| Compound | Symmetry | Theory | K0 [GPa] |
|---|---|---|---|
| BiCa4O14Sb3 | C2/m | SevenNet-0 (machine-learned potential) | 126 |
| BiCuO3 | P21/c | PBEsol | 41 |
| Fe5Sb2As2 | Imm2 | PET-OMat-S (machine-learned potential) | 88 |
| HgS3Zn2 | Fdd2 | PBEsol | 72 |
| CdNaRbTe2 | Cccm | PBEsol | 16 |
| NiSe4Y5 | I4/m | MACE-MPA-0 (machine-learned potential) | 64 |
| Ge2HfNi2Zr | Pmn21 | PET-OMat-S (machine-learned potential) | 150 |
| Al2AuTi3 | Cmmm | EAM (force field) | 79 |